Calculated properties

r2SCAN gives ordered Na₀.₅Li₀.₅NbSe₂ (space group P3̄m1) (300 K) a κ_L along a of 11 W m-1 K-1, a lattice thermal conductivity along the b axis of 11 W m-1 K-1 and a lattice part of the thermal conductivity along c of 2.0 W m-1 K-1.

r2SCAN predicts that NaTlS₂ (space group R3̄m) (300 K) has a κ_L along a of 1.6 W m-1 K-1, a lattice thermal conductivity along the b axis of 1.6 W m-1 K-1 and a lattice part of the thermal conductivity along c of 0.96 W m-1 K-1.

r2SCAN predicts that CuCrHfS₄ (space group Imma) (300 K) has a κ_ph of 7.0 W m-1 K-1, a lattice thermal conductivity κ_l in the absence of isotopic disorder of 7.0 W m-1 K-1, a lattice thermal conductivity at a crystallite size of 100 nm of 3.3 W m-1 K-1, a thermal diffusivity of the lattice of 3.5 mm²/s, a ρc_v of 1.99 MJ/(m³ K) and a mode-heat-capacity-weighted average anharmonic linewidth as a percentage of frequency of 1.8.

r2SCAN+U predicts that olivine MgFeSiO₄ (300 K) has a κ_L along a of 4.0 W m-1 K-1, a lattice thermal conductivity along the b axis of 8.6 W m-1 K-1 and a lattice part of the thermal conductivity along c of 8.3 W m-1 K-1.